First-principles data

## Na2GeTeO6(11-24) (space group P-31c), top layer NaO, then GeTeO4, from the bulk band edges
hybrid DFT (HSE06) results
ionization energy: 7.3 eV

## AgTi4P6O24(100) (space group P-1), top layer AgO (out of AgO2), then O, from the bulk band edges
DFT (r2SCAN) results
ionization energy: 7.6 eV

## Ca2HfSnN4 (space group P2/m), (10-1) surface, ending in N over CaSn, from the bulk band edges
hybrid DFT (HSE06) results
ionization energy: 4.2 eV

## ordered Mg0.5Zn0.5Te(01-18) (space group R3m), top layer MgZnTe2, then MgZnTe2, from the bulk band edges
hybrid DFT (HSE06) results
ionization energy: 6.0 eV

## Cu2BaO3(101) (space group Cmmm), top layer Cu2BaO3, then Cu2BaO3, from the bulk band edges
hybrid DFT (HSE06) results
ionization energy: 4.4 eV

## Ba3Se4I2 (space group C2/c), (110) surface, ending in I over Se, from the bulk band edges
hybrid DFT (HSE06) results
ionization energy: 5.8 eV

## Sr4RuO6 (space group R-3c), (10-11) surface, ending in O over 2 Sr, from the bulk band edges
DFT (r2SCAN) results
ionization energy: 1.9 eV

## Cs2B12H12(331) (space group Fm-3), top layer H, then half a plane of H, BH (out of B2H), H (out of BH), B (out of BH), B (out of B2H), B, CsH, half a plane of H, B, B, H and B, from the bulk band edges
hybrid DFT (HSE06) results
ionization energy: 7.8 eV

## C8H9CoNO6(010) (space group P-1), top layer N, then H, from the bulk band edges
r2SCAN+rVV10 results
ionization energy: 5.5 eV

## Ta2SnO6(110) (space group C2/c), top layer half a plane of O, then Ta, 2 O, Sn, O, O and O, from the bulk band edges
DFT (r2SCAN) results
ionization energy: 5.8 eV

## Cd2Mg2Te3Se(11-1) (space group C2), top layer MgCdTeSe, then Mg, from the bulk band edges
r2SCAN+rVV10 results
ionization energy: 5.7 eV

## NdCl3O12(10-11) (space group P6_3/m), top layer O (out of 4 O), then O (out of ClO), O (out of ClO), Cl (out of ClO), O, Cl (out of ClO), 3 O (out of 4 O) and O, from the bulk band edges
hybrid DFT (HSE06) results
remark: 4f levels left out
ionization energy: 10.2 eV

## WTeO6(10-11) (space group R-3), top layer half a plane of Te, then O, from the bulk band edges
hybrid DFT (HSE06) results
ionization energy: 8.1 eV

## ordered WSe0.5S1.5(0001) (space group P-6m2), top layer S, then W, S, S, W, S and S, from the bulk band edges
r2SCAN+rVV10 results
ionization energy: 5.2 eV

## Ge8Te7Se (space group R3m), (11-20) surface, ending in Ge over Ge2Te4, from the bulk band edges
hybrid DFT (HSE06) results
ionization energy: 4.7 eV

## GaInCu2Te2Se2(11-1) (space group C2), top layer Cu, then Te, from the bulk band edges
hybrid DFT (HSE06) results
ionization energy: 5.2 eV